adsorbed HfCl4 on amorphous Al2O3 at an OH coverage of 7.2 groups per nm², associative (non-dissociative) adsorption at 0.90 nm⁻² by RPA+rSE@PBEsol//r2SCAN+rVV10 (remark: not checked against measurements; one small patch, and a learned potential made the glass; the surface is metastable, as it has a lower form; a bond of the surface opens) -> adsorption energy (negative if bound) -2.69 eV
Mo(NMe2)4 adsorbed on amorphous HfO2 with 6.7 OH per nm², associative (non-dissociative) adsorption at 0.84 nm⁻² by RPBE-D3//r2SCAN+rVV10 (remark: not checked against measurements; one small patch, and a learned potential made the glass; at best metastable, as a reacted form is lower in r2SCAN+rVV10) -> adsorption energy (negative if bound) -0.97 eV
F atom adsorbed on Rh(111) at an O precoverage of 11.9 nm⁻², slab area 1.01 × 10⁻¹⁴ cm² per cell by RPBE//rev-vdW-DF2 (remark: the same calculation in rev-vdW-DF2 missed its lab check on clean surfaces) -> adsorption energy (negative if bound) -2.80 eV, change in adsorption energy from the clean surface (positive if weaker) 0.42 eV
AlCl3 adsorbed on α-quartz SiO2(10-10) with 7.6 vicinal silanols per nm², coverage 0.76 per nm², intact by r2SCAN+rVV10 (remark: this method missed its lab check; counts from the monomer, though the vapour can be largely dimers) -> adsorption energy (negative if bound) -1.79 eV